Computed values

B2GP-PLYP-D3(BJ)//ωB97X-D3(BJ) gives the gas-phase dissociative electron attachment e⁻ + BPhCl2 → BPhCl⁻ + Cl (remark: not checked against measurements; a ground state's spin is unsure) a 0 K thermochemical limit for the reaction of 4.47 eV.
r2SCAN-D4//ωB97X-D3(BJ) predicts that the gas-phase dissociative electron attachment e⁻ + S(OH)(OtBu) → S(OtBu)⁻ + OH (remark: not checked against measurements) has a 0 K thermochemical limit for the reaction of 1.49 eV.
ωB97M-V//ωB97X-D3(BJ) predicts that the gas-phase dissociative electron attachment e⁻ + CrCp(CO)2(NO) → Cr(CO)2(NO) + Cp⁻ (remark: not checked against measurements; the double hybrid and the other functionals disagree; spin-contaminated) has a 0 K thermochemical limit for the reaction of 2.29 eV.
CCSD(T)//ωB97X-D3(BJ) gives the gas-phase dissociative ionization e⁻ + AuCl(PMe3) → AuCl + PMe3⁺ + 2 e⁻ (remark: not checked against measurements) a 0 K thermochemical limit for the reaction of 10.98 eV.
PBE0-D3(BJ)//ωB97X-D3(BJ) gives the gas-phase ion-pair formation e⁻ + Ti(NMe2)3(O2CH) → Ti(NMe2)3⁺ + O2CH⁻ + e⁻ (remark: not checked against measurements) a 0 K thermochemical limit for the reaction of 7.06 eV.
B2GP-PLYP-D3(BJ)//ωB97X-D3(BJ) predicts that the gas-phase dissociative electron attachment e⁻ + YCl2(NHtBu) → YCl(NHtBu)⁻ + Cl (remark: not checked against measurements) has a 0 K thermochemical limit for the reaction of 4.26 eV.
B2GP-PLYP-D3(BJ)//ωB97X-D3(BJ) predicts that the gas-phase ion-pair formation e⁻ + Zr(NMe2)3(O2CH) → Zr(NMe2)3⁺ + O2CH⁻ + e⁻ (remark: not checked against measurements) has a 0 K thermochemical limit for the reaction of 7.38 eV.
B2GP-PLYP-D3(BJ)//ωB97X-D3(BJ) gives the gas-phase ion-pair formation e⁻ + CuF(hfac) → Cu(hfac)⁺ + F⁻ + e⁻ (hfac: hexafluoroacetylacetonato) (remark: not checked against measurements) a 0 K thermochemical limit for the reaction of 9.34 eV.
B2GP-PLYP-D3(BJ)//ωB97X-D3(BJ) predicts that the gas-phase reaction e + MoCl<sub>5</sub>(NiPr<sub>2</sub>) → NiPr<sub>2</sub>⁺ + MoCl<sub>5</sub>⁻ + e (ion-pair formation, rearranged cation) (remark: not checked against measurements) has a 0 K thermochemical limit for the reaction of 1.79 eV.
B2GP-PLYP-D3(BJ)//ωB97X-D3(BJ) gives the gas-phase dissociative ionization e⁻ + Hf(vinyl)(NMe2)3 → Hf(vinyl)(NMe2)2⁺ + NMe2 + 2 e⁻ (remark: not checked against measurements) a 0 K thermochemical limit for the reaction of 9.62 eV.
CCSD(T)//ωB97X-D3(BJ) gives the gas-phase dissociative ionization e⁻ + GaMe2(NC4H8) → GaMe(NC4H8)⁺ + CH3 + 2 e⁻ (ligand: pyrrolidino) (remark: not checked against measurements) a 0 K thermochemical limit for the reaction of 9.31 eV.
CCSD(T)//ωB97X-D3(BJ) gives the gas-phase dissociative ionization e⁻ + Al(CH2tBu)Cl2 → Al(CH2tBu)Cl⁺ + Cl + 2 e⁻ (remark: not checked against measurements) a 0 K thermochemical limit for the reaction of 11.51 eV.
r2SCAN-D4//ωB97X-D3(BJ) predicts that the gas-phase ion-pair formation e⁻ + As(NEt2)2(OH) → As(NEt2)(OH)⁻ + NEt2⁺ (rearranged) + e⁻ (remark: not checked against measurements) has a 0 K thermochemical limit for the reaction of 6.71 eV.
B2GP-PLYP-D3(BJ)//ωB97X-D3(BJ) gives the gas-phase dissociative electron attachment e⁻ + BBr3(NHMe2) → BBr2(NHMe2) + Br⁻ (remark: not checked against measurements) a 0 K thermochemical limit for the reaction of 0.87 eV.
B2GP-PLYP-D3(BJ)//ωB97X-D3(BJ) predicts that the gas-phase dissociative electron attachment e⁻ + LaEt2(NH2) → LaEt2 + NH2⁻ (remark: not checked against measurements) has a 0 K thermochemical limit for the reaction of 3.41 eV.
B2GP-PLYP-D3(BJ)//ωB97X-D3(BJ) predicts that the gas-phase dissociative electron attachment e⁻ + CoF(iPr-amd) → CoF⁻ + iPr-amd (iPr-amd: N,N'-diisopropylacetamidinato) (remark: not checked against measurements) has a 0 K thermochemical limit for the reaction of 2.84 eV.
PBE0-D3(BJ)//ωB97X-D3(BJ) predicts that the gas-phase dissociative ionization e⁻ + CoH(iPr-amd) → CoH + iPr-amd⁺ (rearranged) + 2 e⁻ (iPr-amd: N,N'-diisopropylacetamidinato) (remark: not checked against measurements) has a 0 K thermochemical limit for the reaction of 9.15 eV.
r2SCAN-D4//ωB97X-D3(BJ) predicts that the gas-phase dissociative electron attachment e⁻ + S(OtBu)2 → S(OtBu) + OtBu⁻ (remark: not checked against measurements) has a 0 K thermochemical limit for the reaction of 0.87 eV.
B2GP-PLYP-D3(BJ)//ωB97X-D3(BJ) predicts that the gas-phase dissociative electron attachment e⁻ + Ge(dmae)2 → Ge(dmae) + dmae⁻ (dmae: 2-dimethylaminoethoxo) (remark: not checked against measurements) has a 0 K thermochemical limit for the reaction of 2.44 eV.
CCSD(T)//ωB97X-D3(BJ) gives gas-phase negative ion formation via e⁻ + NbFCl<sub>4</sub> → NbFCl<sub>3</sub>⁻ + Cl (remark: not checked against measurements; a large triples correction) a 0 K thermochemical limit for the reaction of 0.75 eV.
B2GP-PLYP-D3(BJ)//ωB97X-D3(BJ) predicts that the gas-phase loss of neutral oxolane from TiCl<sub>4</sub>(thf) on electron-impact ionization, giving TiCl<sub>4</sub>⁺ and 2 outgoing electrons (thf: tetrahydrofuran) (remark: not checked against measurements) has a 0 K thermochemical limit for the reaction of 11.94 eV.
ωB97M-V//ωB97X-D3(BJ) predicts that the gas-phase ion-pair formation e⁻ + SbMe2(NHtBu) → SbMe2⁻ + NHtBu⁺ (rearranged) + e⁻ (remark: not checked against measurements) has a 0 K thermochemical limit for the reaction of 6.62 eV.
ωB97M-V//ωB97X-D3(BJ) predicts that the gas-phase dissociative electron attachment e⁻ + InMe2(iPr-amd) → InMe(iPr-amd)⁻ + CH3 (iPr-amd: N,N'-diisopropylacetamidinato) (remark: not checked against measurements) has a 0 K thermochemical limit for the reaction of 1.58 eV.
CCSD(T)//ωB97X-D3(BJ) predicts that the reaction WCl<sub>4</sub>(OH)(g) + e⁻ → WCl<sub>4</sub>⁻(g) + OH(g) (remark: not checked against measurements) has a 0 K thermochemical limit for the reaction of 1.28 eV.